First-principles data

HSE06 run on α-Al2O3, Ag interstitial (Ag_i), charge 0, spin 1/2, about C3 symmetry, nucleus: O with 3 Al at 1.80 to 1.90 Å and 1 Ag at 2.22 Å, 2.46 Å from the atom with the most spin, mean of 3 alike (remark: this charge is never the stable one) finished: net p spin on the atom (in its PAW sphere) = 0.074 electrons